| Crystal | Space group | Case | Method | Lowest barrier to long-range interstitial Li migration with the HSE06 hybrid functional [eV] |
|---|---|---|---|---|
| tetragonal Ti$_3$Sr$_4$O$_{10}$ | I4/mmm, tetragonal | ion: Li, by: interstitial, directions: 1 | HSE06 (on a learned potential's structures, which DFT didn't relax again where its forces were small, with any size correction from that potential's own relaxations, and in HSE06's lattice) | 0.95 |
| trigonal GaGeO$_3$ | P$\bar{3}$1m, trigonal | ion: Li, by: interstitial, directions: 1 | a search for hops corrected in HSE06 (with a learned potential, which alone relaxed some or all structures) | 0.32 |